| formula | space group | case | theory | remark | result |
|---|---|---|---|---|---|
| intermetallic LaAgPdAu | Pmmm | with the lattice vectors of LaRhPdAu | HSE | - | density of states within about 0.2 eV of the Fermi energy 0.560 states/eV per atom; mean Fermi velocity ⟨v<sub>F</sub>⟩ 4.988 10⁵ m/s |
| vanadium tungsten niobium carbide (VW<sub>2</sub>NbC<sub>4</sub>) | Cmmm | - | optPBE-vdW | - | density of states within about 0.2 eV of the Fermi energy 0.496 states/eV per atom |
| Rh2NiCu4 | I4/mmm | - | PBEsol+SOC | - | density of states within about 0.2 eV of the Fermi energy 1.187 states/eV per atom; largest local magnetic moment (spin contribution) 0.397 μ_B; maximum absolute site-resolved orbital moment m<sub>orb</sub> 0.044 μ_B |
| intermetallic MnFe<sub>2</sub>Pt | R-3m | - | rev-vdW-DF2 | not the ground state | density of states within about 0.2 eV of the Fermi energy 0.912 states/eV per atom; mean Fermi velocity ⟨v<sub>F</sub>⟩ 3.094 10⁵ m/s; spin polarization near the Fermi level -17.44 %; largest local magnetic moment (spin contribution) 3.051 μ_B |
| intermetallic Hg<sub>2</sub>Zn | P-3m1 | - | optB86b-vdW | - | density of states within about 0.2 eV of the Fermi energy 0.309 states/eV per atom |
| Ti2WAl | P4/mmm | - | HSE | - | density of states within about 0.2 eV of the Fermi energy 0.402 states/eV per atom; mean Fermi velocity ⟨v<sub>F</sub>⟩ 5.207 10⁵ m/s |
| Si3Te4 | R-3m | - | N12 | doubtful | density of states within about 0.2 eV of the Fermi energy 0.494 states/eV per atom |
| intermetallic MgRhZn | Imma | - | WC | - | density of states within about 0.2 eV of the Fermi energy 0.396 states/eV per atom |